| compound | symmetry | system | functional | remark | substitution energy [eV] |
|---|---|---|---|---|---|
| Mg2GeSiN4 | No. 4 | Sb-on-Si substitution, substituted fraction x = 1/4 | PBEsol | - | 6.0 |
| CoNiSi4 | No. 166 | Mn-on-Co substitution, substituted fraction x = 1/4 | PBE | doubtful: it includes the strain energy of another functional's geometry | 1.1 |
| MgZnO2 | No. 59 | N-on-O substitution (next to 2 Mg and 4 Zn), doped at 1 in 16, biaxially strained by -2% in the (010) plane | SevenNet-l3i5+D3(BJ) (machine-learned potential) | - | 4.1 |
| Mg3BN3 | P63/mmc | Si substituting for B, 1 in 8 | LDA | doubtful: it includes the strain energy of another functional's geometry | 2.5 |
| In5AlN6 | P3m1 | C substituting for N (site 1 of 6), 1 in 18 | r2SCAN | - | 3.2 |
| Ba3SrH6N2Se12 | No. 174 | P-on-Se substitution (2-fold site), substituted fraction x = 1/12 | r2SCAN | - | 0.6 |
| WMoGeSi3 | No. 99 | Pb-on-Ge substitution, substituted fraction x = 1/4 | PBE | - | 2.8 |
| Al8As7Bi | No. 25 | Ga-on-Al substitution (site 4 of 6), substituted fraction x = 1/16 | PBEsol | - | 0.3 |
| Ge2SiN4 | No. 6 | In-on-Ge substitution (site 3 of 4), substituted fraction x = 1/12 | SevenNet-0 (machine-learned potential) | - | 2.3 |
| Pt5InAs | No. 123 | Hg-on-In substitution, substituted fraction x = 1/4 | PBE | - | 1.6 |
| InGa2N3 | No. 186 | Pb-on-In substitution, substituted fraction x = 1/6 | RPBE | doubtful: it includes the strain energy of another functional's geometry | 2.3 |
| ZnAl2O4 spinel | No. 227 | Sn-on-Al substitution, substituted fraction x = 1/8 | r2SCAN+rVV10 | doubtful: it includes the strain energy of another functional's geometry | 7.1 |
| C15 ZrMo2 | Fd-3m | Hf substituting for Zr, 1 in 8 | revTPSS | doubtful: it includes the strain energy of another functional's geometry | -0.1 |
| InGa3Se4 | No. 156 | Cd-on-In substitution (site 2 of 2), substituted fraction x = 1/6 | PET-OMat-S+D3(BJ) (machine-learned potential) | - | 0.7 |
| 2H-MoS2 | No. 194 | Ta-on-Mo substitution, substituted fraction x = 1/8 | PBE+D3(BJ) | - | -0.5 |
| wurtzite ZnS | P63mc | Cl substituting for S, 1 in 18 | PBE | - | 1.6 |
| Al2O3 | No. 160 | Si-on-Al substitution (5-fold site), substituted fraction x = 1/14 | PBE | - | 4.1 |
| cubic Ag2O | - | H-on-O substitution, substituted fraction x = 1/8 | PBEsol | doubtful | 0.8 |
| Al2AsSb | No. 115 | P-on-Sb substitution, substituted fraction x = 1/8 | LDA | doubtful: it includes the strain energy of another functional's geometry | -0.9 |
| CdGeO3 | R-3c | Si substituting for Ge, 1 in 8 | PET-OMat-S (machine-learned potential) | - | -2.4 |
| In5AlSb6 | No. 1 | Cd-on-In substitution (site 1 of 5), substituted fraction x = 1/10 | vdW-DF2 | doubtful: it includes the strain energy of another functional's geometry | 0.4 |
| Al2AsP | P-4m2 | Se substituting for P, 1 in 8 | PBE | doubtful: it includes the strain energy of another functional's geometry | 0.7 |
| Ta2Mo2S5Te3 | Cm | Br substituting for S (site 3 of 5), 1 in 10 | vdW-DF-C09 | doubtful: it includes the strain energy of another functional's geometry | 0.0 |
| Al2TeSe | - | Sn substituting for Al (next to 1 Al and 3 Te) in a sheet, 1 in 18 | PET-OMat-S (machine-learned potential) | - | 0.6 |